Calculated properties

1. La3YGa4 [P4/mmm], neutral Ga(La) (8-fold site), vs. pure elements, 32 atoms/cell: r2SCAN+SOC (remark: doubtful: it includes the strain energy of another functional's geometry) defect formation energy 1.41 eV
2. Ti2VPd9 [P4/mmm], neutral vanadium on the titanium site, vs. pure elements, 48 atoms/cell: MACE-MPA-0 (machine-learned potential) defect formation energy 1.63 eV
3. HgCr2O4 [I41/amd], neutral Hg vacancy, 28-atom cell, from the pure elements: GGA-PBEsol defect formation energy 0.38 eV
4. Sr3Ga3Ge2TaO14 [P321], neutral Sr vacancy, 46-atom cell, from the pure elements: r²SCAN defect formation energy 11.30 eV
5. Ti6VSb2 [P-62m], neutral Vac(Ti) (13-fold site), vs. pure elements, 27 atoms/cell: r²SCAN defect formation energy 2.23 eV
6. FrRb2Ag3Sb2 [R-3m], neutral Sb(Ag), vs. pure elements, 32 atoms/cell: r2SCAN+rVV10 (remark: doubtful) defect formation energy 0.83 eV
7. Ga4TeSe3 [Pmn21], neutral Te vacancy, 32-atom cell, from the pure elements: PBEsol+D3(BJ) (remark: doubtful: it includes the strain energy of another functional's geometry) defect formation energy 2.68 eV
8. MgLa3In12 [P4/mmm], neutral V(In) (site 4 of 5), vs. pure elements, 32 atoms/cell: MACE-MPA-0 (machine-learned potential) defect formation energy 1.34 eV
9. TiRuO3 [R-3], neutral Ru vacancy, 40-atom cell, from the pure elements: HSE (remark: doubtful: it includes the strain energy of another functional's geometry) defect formation energy -0.10 eV
10. NbPt3Ni8 [P3m1], neutral B interstitial, 36-atom cell, from the pure elements: BEEF-vdW (remark: doubtful: it includes the strain energy of another functional's geometry) defect formation energy 0.98 eV
11. hexagonal LaH3O3 [P63/m], neutral H interstitial, 28-atom cell, from the pure elements: HSE defect formation energy 2.03 eV
12. SrCaSn [P31m], neutral V(Sn) (next to 6 Ca and 3 Sr), vs. pure elements, 27 atoms/cell: TM (remark: doubtful: it includes the strain energy of another functional's geometry) defect formation energy 3.35 eV
13. Mg2Ge [P31m], neutral Ge vacancy (site 2 of 2), 27-atom cell, Ge-rich: HSE (remark: doubtful: it includes the strain energy of another functional's geometry) defect formation energy 1.63 eV
14. Pt3In [C2/m], neutral Pt vacancy (site 3 of 3), 32-atom cell, Pt-rich: r²SCAN defect formation energy 0.72 eV
15. Y8CSe3S4 [R-3m], neutral V(Y) (next to 3 S and 3 Se), vs. pure elements, 32 atoms/cell: r²SCAN defect formation energy 1.15 eV
16. Ga8PAs7 [Pmm2], neutral As(Ga) (site 5 of 5), vs. pure elements, 32 atoms/cell: PET-OMAD-S (machine-learned potential) defect formation energy 1.93 eV
17. Ti2MnPt2PdAl2 [P-4m2], neutral V(Pt) (next to 4 Al, 4 Mn and 4 Ti), vs. pure elements, 32 atoms/cell: r²SCAN (remark: doubtful: it includes the strain energy of another functional's geometry) defect formation energy 2.98 eV
18. CuMnSeTe [Cm], neutral Cu(Mn), vs. pure elements, 32 atoms/cell: PET-OMat-S (machine-learned potential) defect formation energy 0.39 eV
19. Zr5Ti3N8 [Cmm2], neutral V(Ti) (site 1 of 2), vs. pure elements, 32 atoms/cell: r²SCAN defect formation energy 2.96 eV
20. Ge6STe5 [P1], neutral Li interstitial, 24-atom cell, from the pure elements: GGA-PBEsol defect formation energy -0.40 eV
21. CaYNi2As2 [P63/mmc], neutral Y-on-Ca antisite, 36-atom cell, from the pure elements: GGA-PBEsol defect formation energy -0.73 eV
22. Mg6Ag2Ga [P-3m1], neutral Mg vacancy (next to 4 Ag and 10 Mg), 36-atom cell, from the pure elements: OFR2 (remark: doubtful: it includes the strain energy of another functional's geometry) defect formation energy 0.32 eV
23. V8Rh [I4/mmm], neutral V vacancy (next to 8 V), 27-atom cell, Rh-rich: HSE (remark: doubtful: it includes the strain energy of another functional's geometry) defect formation energy 2.67 eV
24. TaMo10 [C2/m], neutral V(Mo) (site 4 of 5), supercell size: 33 atoms, chemical potential limit: Ta-rich: r2SCAN+D3(BJ)-ATM defect formation energy 3.62 eV